First-principles data

Within GGA-PBEsol, CN2Ta2Ti (space group P-6m2) is found to have an enthalpy of formation of -1.1 eV atom⁻¹.